Task: estimate the HISS result for the (010) HgSSe2Zn2 surface (space group Imm2, No. 44) (thickness t = 8.1 Å).
Answer: electron affinity (EA) 3.94 eV

Q: What does rVV10 give for a two-dimensional (2D) nanosheet of I6Mn2Pb (space group C2/m, No. 12) (1 ML)?
A: The electron affinity (EA) is 4.41 eV.

Q: What does rVV10 give for a sheet of AsP (space group P3m1) (1 layer) (remark: doubtful)?
A: The electron affinity (EA) is 4.32 eV.

Task: estimate the r2SCAN meta-GGA result for the (11-20) As2Mg2Sr surface (space group P-3m1, No. 164) (thickness t = 4.4 Å).
Answer: electron affinity (EA) 2.65 eV

Task: estimate the HSE06 hybrid DFT result for the (100) AlInS2 surface (space group C2, No. 5) (thickness t = 10.0 Å).
Answer: electron affinity (EA) 3.02 eV

Task: estimate the r2SCAN meta-GGA result for the (100) Br4CsGa surface (space group Pnma, No. 62) (thickness t = 12.2 Å).
Answer: electron affinity (EA) 2.98 eV

Task: estimate the HSE06 hybrid DFT result for the (11-20) Cl6CsLiSn surface (space group P312, No. 149) (thickness t = 13.0 Å).
Answer: electron affinity (EA) 4.35 eV

Task: estimate the r2SCAN+SOC result for the (11-20) surface of CsClF6 (space group R-3) (11.8 Å film).
Answer: electron affinity (EA) 4.60 eV

Task: estimate the GGA-PBEsol result for the (100) surface of Li2BaAs2 (space group I4/mmm) (9.0 Å film).
Answer: electron affinity (EA) 2.63 eV

Task: estimate the revTPSS result for Pb substituting for Sn in a sheet of SnPt2Se6 (1 in 4).
Answer: electron affinity (EA) 4.56 eV

Q: What does PBEsol+D3 give for the (110) NaO surface (space group Cmce, No. 64) (thickness t = 4.3 Å)?
A: The electron affinity (EA) is 0.62 eV.

Task: estimate the GAM result for the (110) Ag2GeHgSe2Te2 surface (space group Fmm2, No. 42) (thickness t = 15.3 Å).
Answer: electron affinity (EA) 4.32 eV

Q: What does GGA-PBEsol give for the (100) AlCl4Cs surface (space group Pnma, No. 62) (thickness t = 11.6 Å)?
A: The electron affinity (EA) is 1.83 eV.

Task: estimate the r2SCAN meta-GGA result for the (11-20) surface of FrRuF6 (space group R-3m) (12.2 Å film).
Answer: electron affinity (EA) 6.23 eV

Task: estimate the rVV10 result for a two-dimensional (2D) nanosheet of Br6CaSn2 (space group C2/m, No. 12) (3-layer-thick film).
Answer: electron affinity (EA) 4.24 eV

Q: What does HSE06+D3 give for a two-dimensional (2D) nanosheet of Hf3S4Se6Zr2 (space group Cm, No. 8) (1 ML)?
A: The electron affinity (EA) is 4.93 eV.

Task: estimate the r2SCAN+D3(BJ)-ATM result for the (11-20) CaCdHP surface (space group P63mc, No. 186) (thickness t = 10.5 Å).
Answer: electron affinity (EA) 2.79 eV

Q: What does GGA-PBEsol give for the (10-10) Ge2Si surface (space group P-3m1, No. 164) (H-terminated 10.3 Å slab)?
A: The electron affinity (EA) is 3.57 eV.

Q: What does SCAN+rVV10 give for the (10-10) wurtzite MnSe surface (thickness t = 3.6 Å) (remark: not the ground state)?
A: The electron affinity (EA) is 3.51 eV.

Q: What does TASK give for a sheet of Li2H6PtO6 (space group P-3) (1 layer)?
A: The electron affinity (EA) is 0.82 eV.

Task: estimate the optB88-vdW result for the (010) Cl2CsFHg surface (space group P21/m, No. 11) (thickness t = 4.5 Å) (remark: doubtful: the cells may differ in a second way, such as a distortion that only some of them made, so their differences needn't come from the stated change).
Answer: electron affinity (EA) 3.12 eV

Q: What does HSE06 hybrid DFT give for the (100) surface of CuIn2PSe2 (space group I-4m2) (8.2 Å film)?
A: The electron affinity (EA) is 4.29 eV.

Task: estimate the GGA-PBEsol result for the (100) CsLiPbSe2 surface (space group C2/m, No. 12) (thickness t = 7.6 Å).
Answer: electron affinity (EA) 2.64 eV

Task: estimate the HISS result for a two-dimensional (2D) nanosheet of BrHHfSe (remark: doubtful).
Answer: electron affinity (EA) 3.65 eV